At the r²SCAN+rVV10 level, P42/nmc tetragonal HfO₂, Al on 6.25% of cation sites, compensating O vacancies on 1.56% of O sites (-3% biaxial strain relative to the polar phase's (001) plane, lowest-energy orientation for this phase, one Hf₃₀Al₂O₆₃ SQS cell) (remark: this method missed its lab check; the tetragonal cell is distorted, and is tetragonal only on average) shows a ΔE vs. polar Pca21 film of -3.2 meV per formula unit.

According to scalar-relativistic CCSD(T), a neutral V atom interacting with a neutral Pd atom in vacuum (lowest-energy state found, with respect to the isolated atoms) (remark: not checked against measurements) has a V(r = 1.3 Å) of 24.47 eV, a V(r = 1.4 Å) of 13.84 eV, a V(r = 1.5 Å) of 7.392 eV and a V(r = 1.6 Å) of 3.529 eV.

According to CCSD(T)//PBE0-D3(BJ), the gas-phase reaction ZnH(OtBu) → Zn + tBuOH (remark: not checked against measurements) has a single-step barrier height in enthalpy at 298 K of 256.9 kJ mol⁻¹.

At the rev-vdW-DF2 level, an ordered monolayer of the alcohol C8H18O (R-OH → RO* + H*, R = octyl, H* on a surface anion) on bare monoclinic HfO2(-111) (remark: not checked against measurements; a small difference, which magnifies errors; at one density or more, protons moved, so the layer isn't quite the equation's product) shows a reaction energy per additional molecule as coverage goes from 2.29 to 4.58 nm⁻² (negative if favourable) of -1.7 eV.

At the r²SCAN+rVV10 level, H2O adsorbed on a full inhibitor layer of hexanethiol (bound by HexSH → C6H13S* + ½ H2; 6.1 per nm²) on W(110) (clean surface) (in-plane cell area 1.48 nm²) (remark: includes a rearrangement of the surface; the reference surface relaxed to a lower form) shows a nearest-neighbour distance from the molecule's O to surface W of 2.35 Å, a nearest-neighbour distance from the molecule's H to surface S of 2.35 Å and a net Bader charge of the adsorbed molecule of -0.04 e.

According to r²SCAN + Boltzmann transport with a constant mean free path, YPdSn [Pnma] (r2SCAN-relaxed structure, b < a < c) (remark: this method missed its lab check) has an apparent charge-carrier density from the modulus of the mean Hall constant at 295 K of 2.25 ×10²² cm⁻³ and a Hall mobility per nm of mean free path at 295 K of 1.47 cm² V⁻¹ s⁻¹.

At the r²SCAN+rVV10//rev-vdW-DF2 level, the reaction Ru(acac)2* + O* → Ru(acac)* + CH3C(O)2CHC(CH3)O* on Ru(0001) (acac: acetylacetonate) (remark: the same calculation in rev-vdW-DF2 missed its lab check; only an estimate, as no saddle converged) shows an activation energy relative to the separately adsorbed reactants of 3.27 eV.

At the TASK level, an O vacancy near the interface of Al2O3 on GaN(0001) (1.7 Å into the amorphous Al2O3 from interface 2, the N face, (000-1), of GaN against Al2O3, at a site bonded to 3 Al) (remark: one site in one model; shallow levels aren't counted; the defect moves or rebonds away from this site; a lower structure may be missing) shows a most stable defect charge state with the Fermi energy at the valence-band maximum of GaN of 2 e and a charge state with the lowest formation energy for EF at the CBM of GaN of 0.00 e.

According to scalar-relativistic r²SCAN, an isolated pair of neutral Ti and Rh atoms (lowest electronic state found) has an E_HOMO at R = 0.25 Å of -4.18 eV, an E_HOMO at R = 0.3 Å of -6.78 eV, an E_HOMO at R = 0.35 Å of -6.24 eV, an E_HOMO at R = 0.4 Å of -5.30 eV, an E_HOMO at R = 0.45 Å of -2.68 eV and an E_HOMO at R = 0.5 Å of -2.69 eV.

At the ωB97X-D3(BJ) level, the reactant complex of the gas-phase reaction MoOCl4 + cyclo[OSiH2OSiH2OSiH2] → MoO(OSiH2OSiH2OSiH2Cl)Cl3 (singlet; second reactant: a molecular model of a siloxane ring of three Si; surface modeled: silica) shows a d(Mo–Cl) for the bond broken by the reaction of 2.29 Å, a Mo–Cl Mayer BO (bond cleaved in the reaction) of 1.05, a d(Si–O) for the bond broken by the reaction of 1.68 Å, a Si–O Mayer BO (bond cleaved in the reaction) of 0.92, a distance between the Mo and O atoms that become bonded in the reaction of 2.54 Å and a bond order (Mayer) of the Mo–O bond formed on going from reactants to products of 0.16.

According to rev-vdW-DF2 on r²SCAN+rVV10 geometries, isolated Nb atom on a suspended pristine 1H-MoS₂ monolayer (remark: the same calculation in r2SCAN+rVV10 missed its lab check) has a transition-state energy relative to the isolated atom, for passage through the sheet of -1.03 eV.

At the harmonic transition-state theory on RPBE//rev-vdW-DF2 level, loss of one Cl atom from adsorbed SiClI₂ to the surface, forming SiI₂* and Cl*, on Si-terminated NbSi₂(10-12) shows a log10 of the forward rate coefficient in s⁻¹ at 200 °C of 8.9, a log10 of the forward rate coefficient in s⁻¹ at 300 °C of 9.6 and a log10 of the forward rate coefficient in s⁻¹ at 400 °C of 10.0.

According to hybrid DFT (HSE06), a regular Si-Si bond with added NH near the interface of SiO2 on Si(001) (model 2) (1.9 Å deep in Si, measured from interface 1) (remark: one site in one model; a lower structure may be missing; not checked against measurements) has a dissociation energy into the defect plus a free NH radical (positive if bound), charge 0 conserved of 5.26 eV, a binding energy (positive if bound) relative to a free NH radical (Fermi level at the VBM of Si) of 5.26 eV, a binding energy (positive if bound) relative to a free NH radical (Fermi level at mid-gap of Si) of 5.26 eV and a binding energy (positive if bound) relative to a free NH radical (Fermi level at the CBM of Si) of 5.26 eV.

According to HSE06 on r²SCAN+rVV10 geometries, a 5-layer stack of WS2 in AbA CaC BcB CbC BcB stacking (sites lettered from the bottom, anions in capitals) (remark: not checked against measurements) has a CBM energy at 0.53 of the distance from Γ to K, referenced to the top-surface vacuum level of -3.822 eV, a CBM weight on layer 1 from the bottom of 2 %, a CBM weight on layer 2 from the bottom of 12 %, a CBM weight on layer 3 from the bottom of 33 %, a CBM weight on layer 4 from the bottom of 37 % and a CBM weight on layer 5 from the bottom of 15 %.

At the DD-PBE0 on HSE06 geometries level, Al on the Ga site next to a F interstitial in InGaZnO₄ [P2/m] (Ga and Zn ordered in rows, charge +2, spin 3/2, about C1 symmetry, nucleus: Al with 5 O at 1.82 to 1.96 Å and 1 F at 1.84 Å, part of the defect, 1.96 Å from the atom with the most spin) (remark: the isotropic part lacks core polarization) shows an a_iso(²⁷Al) of -9.68 MHz and a ²⁷Al anisotropic hyperfine constant b (A∥ = a + 2b) of 0.65 MHz.

At the transition-state theory on r²SCAN+rVV10 level, a single Ir adatom at an A-type step on Ir(111) with W in every other edge site (remark: this method missed its lab check on barriers; the added element's arrangement is assumed) shows a step-down hop rate per path at 25 °C of 360000 s⁻¹, a step-down hop rate per path at 100 °C of 8.4e+06 s⁻¹, a step-down hop rate per path at 250 °C of 3e+08 s⁻¹ and a step-down hop rate per path at 400 °C of 2.2e+09 s⁻¹.

At the transition-state theory on r²SCAN+rVV10 level, the reaction CHO2* + H2 → HCOOH + H* at a full inhibitor layer of HCOOH (bound by HCOOH + OH* → CHO2* + H2O; 1.4 per nm²) on methyl-functionalized amorphous SiO₂ (model of SiOCH) with 2.8 Si-CH₃/nm² and 1.4 OH/nm² (1.45 nm² surface unit cell, gas-phase pressure of 10 Pa) (remark: this method missed its lab check on layers' densities and losses; one patch of a glass that a learned potential made; the loss may only thin the layer; the slab may have a lower form) shows a log₁₀ of the net reaction rate per surface site (s⁻¹) at 150 °C, side reactions ignored of -19.5, a log₁₀ of the net reaction rate per surface site (s⁻¹) at 250 °C, side reactions ignored of -15.4, a log₁₀ of the net reaction rate per surface site (s⁻¹) at 350 °C, side reactions ignored of -12.6 and a log₁₀ of the net reaction rate per surface site (s⁻¹) at 450 °C, side reactions ignored of -10.6.

At the r²SCAN with HSE06 band edges level, a Mo interstitial in tetragonal PbTiO₃ [P4mm] (remark: a lower state may be missing; an unsure finite-size correction) shows an E_ZPL (hole capture, initial charge +3) of 1.83 eV, a relaxation energy E_rel (hole capture, initial charge +3) of 0.76 eV, an average phonon energy for hole capture in charge state +3 of 64 meV, a lower limit of the Huang-Rhys parameter for hole capture at q = +3 of 11.8, a ΔEb (classical, nonradiative hole capture, q = +3) of 0.38 eV and a luminescence band width at 300 K for capture of a hole by the defect with charge +3 of 0.56 eV.

According to transition-state theory on r²SCAN+rVV10, the reaction N-[C2H6ClSi]* + Ru(EtCp)2 → N-Ru(EtCp)* + [C2H6ClSi]EtCp (Ru(EtCp)2 = bis(ethylcyclopentadienyl)ruthenium) at a full inhibitor layer of dichlorodimethylsilane (bound by SiMe2Cl2 + H* → SiC2H6Cl* + HCl; 2.6 per nm²) on amorphous Si₃N₄ surface with 4.3 NH₂ nm⁻² and 4.3 NH nm⁻² (1.16 nm² surface unit cell, gas-phase pressure of 10 Pa) (remark: not checked against measurements; from a constrained structure, not a true saddle; its edge-sharing tetrahedra may be unusually reactive; one patch of a glass that a learned potential made; the slab has a lower form; with estimated vibrations) has a log10 of the frequency factor for reaction of the adsorbed molecule in s⁻¹ at 250 °C of 12.9 and a log10 of the forward rate constant from the adsorbed state (s⁻¹) at 250 °C of -46.1.

According to ωB97X-D3(BJ), gaseous CBrI⁻ (doublet, anion of: bromoiodomethylene) has a distance between C and Br of 2.010 Å, a distance between C and I of 2.233 Å and a Br-C-I bond angle of 105 degrees.

According to scalar-relativistic r²SCAN, a neutral N atom interacting with a neutral In atom in vacuum (lowest state found, positive when the dipole vector (− to +) points toward In) has a dipole moment at R = 0.45 Å of -1.40 D, a dipole moment at R = 0.5 Å of -1.21 D, a dipole moment at R = 0.6 Å of -1.35 D, a dipole moment at R = 0.7 Å of -1.35 D, a dipole moment at R = 0.8 Å of -1.01 D and a dipole moment at R = 0.9 Å of -0.41 D.

According to r²SCAN+rVV10, initially clean Ni(111) after adsorption of 9.6 Cl atoms per nm² (0.62 nm² slab cell) (remark: this method missed its lab check on level shifts) has an E_vac − EF of 5.46 eV and a ΔΦ relative to the unmodified surface of 0.52 eV.

At the optB88-vdW//rev-vdW-DF2 level, Ir(CH₂CHCH₂)(CO)₂ dissociation into Ir(CH₂CHCH₂)(CO) and CO on the Si-terminated (011) surface of IrSi (lattice axes b < a < c) (remark: this method puts whole depositions too far uphill) shows a reaction energy E_rxn, non-interacting separate adsorbates of -0.25 eV.

According to B2GP-PLYP-D3(BJ)//ωB97X-D3(BJ), the gas-phase dissociation SiCl2(OMe) → SiCl2 + OCH3 (remark: not checked against measurements) has a bond dissociation energy at 0 K of 3.10 eV.